Within transition-state theory on optB88-vdW//r2SCAN+rVV10 (no better than guessing on published processes), the initial uptake of MoOCl4 after the inhibitor pyridine (100 Pa; a full layer wherever it stays) on bare Mo(110) vs. a-SiO₂ (4.1 OH/nm²) (10 Pa precursor partial pressure) (remark: r2SCAN+rVV10 missed its lab check on sticking probabilities; first steps on ideal surfaces, not a film's selectivity; one patch of a glass that a learned potential made; the slab has a lower form; this approach missed its lab check on selectivity; uptake on Mo(110) may be too high) is found to have a log10 of the uptake rate ratio of Mo(110) to SiO₂ at 250 °C of 1.1 and a log10 of the uptake rate ratio of Mo(110) to SiO₂ at 400 °C of 1.9.